Crystal, Symmetry, Functional, Computed min. direct gap [eV]
Cu4O4V, Cmcm, r2SCAN+U, 0.60